Simulation summary

Ba1 Zn1, (110)-oriented film, thickness ~11 Å, Ca replacing the outermost Ba atoms by r2SCAN → theoretical band gap 0.00 eV
Cr1 Ta3 (No. 123), neutral tantalum antisite on the chromium site, 32-atom simulation cell by r2SCAN → density of states within about 0.4 eV of the Fermi level 1.114 states/eV per atom
Cu2 Si1 Te4 (No. 121), iodine substituting for tellurium, dopant: I, 5% by LDA → density of states within about 0.4 eV of the Fermi level 0.594 states/eV per atom
Br1 K3 O1 (No. 127), (100) surface, film thickness 14.5 Å by HSE06 → mean distance to the nearest neighbour 2.713 Å, distance between the film's outermost nuclei 13.62 Å, shortest distance between two atoms 2.384 Å
NbAg (Pm-3m) by r2SCAN → energy of mixing from Nb and Ag in the Im-3m structure 550.2 meV/atom
HfNi4Al3 (R-3m), neutral Ni vacancy (next to 5 Al, 3 Hf and 6 Ni), 32-atom cell, from the pure elements by optB88-vdW (remark: doubtful: it includes the strain energy of another functional's geometry) → defect formation energy 0.90 eV
Al1 Ga1 In4 N6 (No. 146) by TPSSh → theoretical widest gap near the Fermi level 1.040 eV, theoretical gap between filled and empty levels 1.040 eV
CsMg4As3 (P4/mmm), neutral As vacancy (8-fold site), 32-atom cell by r2SCAN → mean outward shift of the defect site's first shell of neighbours -0.057 Å, largest shift of a host atom 0.079 Å
Al5 Co1 Rh4 (No. 123), (110) surface, film thickness 8.3 Å by HSE06 → theoretical band gap 0.00 eV
Al4 Au1 Ca1 Ge2 (No. 166), lead substituting for aluminum (next to 1 Au and 3 Ge), 1-in-16 replacement by r2SCAN+SOC → density of states within about 0.4 eV of the Fermi level 0.169 states/eV per atom
NaCl-type MgSe, bismuth substituting for magnesium, 1-in-16 replacement by HSE06 → theoretical widest gap near the Fermi level 2.581 eV, theoretical gap between filled and empty levels 0.000 eV; vs lab value: undoped MgSe (zincblende, F-43m): band gap = 4.0 eV
Al3 Co3 Ni1 (No. 160), (11-20) surface, film thickness 5.3 Å by MEAM (force field) → surface energy 1.55 J/m2
Al6 Co5 Fe1 (No. 65), (010) surface, film thickness 18.0 Å by WC → density of states within about 0.2 eV of the Fermi level 0.609 states/eV per atom
Ce2 N2 Se1 (No. 164) by HSE06 → theoretical smallest direct gap 1.961 eV
Ga1 In5 Se6 (No. 156), lead substituting for indium (site 2 of 5), 1-in-20 replacement by BEEF-vdW → substitution energy 1.13 eV
Fe2 O9 Sn1 Sr3 (No. 147) by r2SCAN+rVV10 → density of states within about 0.4 eV of the Fermi level 0.082 states/eV per atom, spin polarisation near the Fermi level 83.73 %, largest spin moment on one atom 3.356 μB
Au4Li2Pd (Immm) by LDA (remark: doubtful: it includes the strain energy of another functional's geometry) → energy of formation -0.35 eV/atom
Sn2 Te3 (No. 166), phosphorus substituting for tellurium (3-fold site), 1-in-21 replacement by MS-B86bl (remark: doubtful: it includes the strain energy of another functional's geometry) → substitution energy 0.92 eV
Cl2 F2 Fr2 Hg1 (No. 139), (100) surface, film thickness 9.9 Å by r2SCAN → electron affinity 2.83 eV
Ag2 Pd1 Sn1 (No. 187) by PET-OMAD-S (machine-learned potential) → shear modulus (Hill average) 17.45 GPa, Young's modulus (Hill average) 49.43 GPa, elastic constant C11 127.8 GPa, elastic constant C12 93.72 GPa, elastic constant C13 75.20 GPa, elastic constant C33 144.8 GPa
L10 MnAl, germanium substituting for manganese, 1-in-16 replacement by r2SCAN → lattice constant a 2.706 Å, lattice constant c 3.724 Å, mean distance from the doped site to its 12 nearest neighbours 2.702 Å, change in volume per atom 1.730 %
Cu1 Ga1 O4 Sn2 (No. 12) by LDA → hole mass (harmonic mean over directions) 1.128 m_e
Hf1 S2 (No. 166), freestanding sheet, thickness of 2 layers by r2SCAN+rVV10 → cleavage energy 0.30 J/m2
Ag1 Cu1 O4 Sc2 (No. 10) by BLYP (remark: doubtful: it includes the strain energy of another functional's geometry) → energy of mixing from ScCuO2 and ScAgO2 in the R-3m structure 15.52 meV/atom
Mg2 Sc1 Zn9 (No. 12), neutral boron in an interstitial position, vs. pure elements, 36 atoms/cell by PET-OMat-S (machine-learned potential) → defect formation energy 2.12 eV
Cu2 Mg1 Y2 (No. 127), (100) surface, film thickness 11.4 Å by PBEsol (remark: doubtful) → density of states within about 0.2 eV of the Fermi level 0.832 states/eV per atom
Ba3NiO4 (R-3c), Ga substituting for Ni, 1 in 4 by HSE06 → theoretical gap between filled and empty levels 1.200 eV, net spin moment of the cell 5 μB, largest spin moment on one atom 1.529 μB
Hf1 Se10 Zr1 (No. 38) by r2SCAN+D3(BJ)-ATM+SOC → volume 26.3 Å³/atom
Ge6 Hf5 Mo5 (No. 150), neutral molybdenum antisite on the hafnium site (8-fold site), 32-atom simulation cell by LDA → density of states within about 0.4 eV of the Fermi level 0.707 states/eV per atom
Al2 Si1 Zr1 (No. 139), (100) surface, film thickness 3.8 Å by MS-PBEl → surface energy 1.69 J/m2
Au1 O1 Sc1 Se1 (No. 4) by DD-RSH-CAM → theoretical widest gap near the Fermi level 2.529 eV, theoretical gap between filled and empty levels 2.529 eV
Ag2 Rb2 Se2 Te2 Zr1 (No. 5), barium substituting for rubidium, 1-in-8 replacement by PBEsol (remark: doubtful) → net spin moment of the cell 0.480 μB, largest spin moment on one atom 0.082 μB